DFT results

- a-InGaZnO₄ model prepared by cooling at 3 K/ps, O atom (bonded to 2 In and 2 Zn at 2.03 to 2.21 Å), defect-free quenched configuration #5: r2SCAN with semicore states (remark: such values missed their lab check; a learned potential made the glass) ¹⁷O NMR quadrupolar coupling parameter C_Q 3.19 MHz